First-principles data

With hybrid DFT (HSE06), we obtain for the point defect Ti_Ge in α-GeSe (remark: less sure for a partly filled d or f shell; this method missed its lab check) a trap level Et − Ev (+1/0) of 0.56 eV and a trap depth Ec − Et (+1/0) of 0.80 eV. With dielectric-dependent range-separated hybrid r2SCAN, we obtain for Hf_ad on free-standing ML 2H-WS₂ (remark: such values missed their lab check) a trap level Et − Ev (+2/+1) of 0.17 eV, a trap depth Ec − Et (+2/+1) of 2.76 eV and a defect level ε(+2/+1) with respect to the vacuum level of -6.26 eV.